gaseous RuH4, name: ruthenium tetrahydride by binary-encounter-Bethe (BEB) theory on G0W0 levels//ωB97X-D3(BJ) (remark: not checked against measurements) -> Maxwellian electron-impact ionization rate coefficient at T_e = 2 eV 4.7e-16 m³/s, Maxwellian electron-impact ionization rate coefficient at T_e = 3 eV 3.2e-15 m³/s, Maxwellian electron-impact ionization rate coefficient at T_e = 5 eV 1.8e-14 m³/s, Maxwellian electron-impact ionization rate coefficient at T_e = 10 eV 7.7e-14 m³/s
gaseous SrH, name: strontium monohydride by binary-encounter-Bethe (BEB) theory on G0W0 levels//ωB97X-D3(BJ) (remark: not checked against measurements) -> Maxwellian electron-impact ionization rate coefficient at T_e = 2 eV 4.3e-15 m³/s, Maxwellian electron-impact ionization rate coefficient at T_e = 3 eV 1.5e-14 m³/s, Maxwellian electron-impact ionization rate coefficient at T_e = 5 eV 4.4e-14 m³/s, Maxwellian electron-impact ionization rate coefficient at T_e = 10 eV 1.1e-13 m³/s
gaseous IrOBr, name: bromooxoiridium by binary-encounter-Bethe (BEB) theory on G0W0 levels//ωB97X-D3(BJ) (remark: not checked against measurements) -> Maxwellian electron-impact ionization rate coefficient at T_e = 2 eV 3.4e-16 m³/s, Maxwellian electron-impact ionization rate coefficient at T_e = 3 eV 2.7e-15 m³/s, Maxwellian electron-impact ionization rate coefficient at T_e = 5 eV 1.7e-14 m³/s, Maxwellian electron-impact ionization rate coefficient at T_e = 10 eV 8.4e-14 m³/s
gaseous MnEt(CO)5, name: pentacarbonyl(ethyl)manganese by binary-encounter-Bethe (BEB) theory on G0W0 levels//ωB97X-D3(BJ) (remark: not checked against measurements) -> Maxwellian electron-impact ionization rate coefficient at T_e = 2 eV 5.9e-16 m³/s, Maxwellian electron-impact ionization rate coefficient at T_e = 3 eV 4.2e-15 m³/s, Maxwellian electron-impact ionization rate coefficient at T_e = 5 eV 2.7e-14 m³/s, Maxwellian electron-impact ionization rate coefficient at T_e = 10 eV 1.5e-13 m³/s